CuCdSnO4 (Imma) was studied in r2SCAN+U, where its principal component of the electric field gradient at the copper site equals -16.2 ×10²¹ V/m², its (V_xx − V_yy)/V_zz at the Cu site equals 0.17, its Cu NQCC (absolute value) equals 85.9 MHz, its highest Cu NQR frequency equals 43.2 MHz, its principal component of the electric field gradient at the cadmium site equals -3.17 ×10²¹ V/m² and its (V_xx − V_yy)/V_zz at the Cd site equals 0.61. Within r2SCAN+U+rVV10, CoFeBr6 (C2/m, #12) is found to have a principal component of the electric field gradient at the cobalt site of -15.1 ×10²¹ V/m², a (V_xx − V_yy)/V_zz at the Co site of 0.03, a Co NQCC (absolute value) of 153 MHz, a highest Co NQR frequency of 32.8 MHz, a principal component of the electric field gradient at the iron site of 0.11 ×10²¹ V/m² and a (V_xx − V_yy)/V_zz at the Fe site of 0.79.